* amorphous HfO2 with 6.7 OH per nm², reaction HfCl4 → HfCl3* + Cl* at a full inhibitor layer of HCOOH (bound by HCOOH + OH* → CHO2* + H2O; 6.7 per nm²), 1.19 nm² cell, gas at 10 Pa: transition-state theory on optB88-vdW//r²SCAN+rVV10 (remark: not checked against measurements; from a constrained structure, not a true saddle; one patch of a glass that a learned potential made; other bonds change too; the product can fall back, so it assumes a further step that takes 1 s; with estimated vibrations) log10 of the net rate per site in s⁻¹ at 150 °C, for this reaction in the absence of competing ones -17.7, log10 of the net rate per site in s⁻¹ at 250 °C, for this reaction in the absence of competing ones -16.9, log10 of the net rate per site in s⁻¹ at 350 °C, for this reaction in the absence of competing ones -16.3
* clean TiN(100) surface, reaction [C5H4N]* + Mo(cht)(CO)3 → [C5H4N]Mo(cht)(CO)2* + CO (Mo(cht)(CO)3 = tricarbonyl(cycloheptatriene)molybdenum) at a full inhibitor layer of pyridine (bound by pyridine → C5H4N* + ½ H2; 4.5 per nm²), surface cell area 1.78 nm², p = 10 Pa: transition-state theory on optB88-vdW//r²SCAN+rVV10 (remark: not checked against measurements; from a constrained structure, not a true saddle; its electronic state is in doubt; with estimated vibrations) log10 k_fwd (k_fwd in s⁻¹, adsorbed reactant) at 250 °C -44.1
* amorphous SiO2 surface bearing 4.1 OH groups per nm², tricarbonyl(trimethylenemethane)ruthenium adsorbed on a full inhibitor layer of (dimethylamino)dimethyl(3,3,3-trifluoropropyl)silane (bound by SiMe2(C2H4CF3)(NMe2) + H* → SiC5H10F3* + C2H7N; 2.1 per nm²), less one molecule per cell,, 1.45 nm² supercell: transition-state theory on optB88-vdW//r²SCAN+rVV10 (remark: not checked against measurements; one patch of a glass that a learned potential made; the slab has a lower form; with estimated vibrations) activation energy of non-dissociative desorption at 250 °C (Arrhenius) 0.82 eV, 150 °C rate constant for desorption as the intact molecule, as log10(k/s⁻¹) 7.8, 250 °C rate constant for desorption as the intact molecule, as log10(k/s⁻¹) 9.7, 350 °C rate constant for desorption as the intact molecule, as log10(k/s⁻¹) 10.9